* CaCu6As2 (P4/mmm, tetragonal): revTPSS DOS within ~0.2 eV of EF 0.323 states/eV per atom
* B2 IrAl, at 16 GPa: AM05+SOC DOS within ~0.2 eV of EF 0.228 states/eV per atom, mean Fermi velocity ⟨vF⟩ 4.655 10⁵ m/s